Simulation summary

CaIrNiP2 (I-4m2), (100) surface, 3.9 Å film; optB88-vdW; surface energy per unit area 1.29 J/m²